Computed values

According to r2SCAN, an O atom (bonded to 2 In, 1 Ga and 1 Zn; 2.82 Å from the defect) at an O vacancy holding two H (charge 0; as two H on metals; the missing O was bonded to 2 In and 1 Zn; nearest metals In at 2.0 Å, In at 2.4 Å, Zn at 3.2 Å, Ga at 3.3 Å and Ga at 3.6 Å) in InGaZnO$_4$ in the amorphous phase (remark: such values missed their lab check; a learned potential made the glass) has a ¹⁷O QCC (C_Q) of 1.93 MHz and a η (EFG) of 0.55.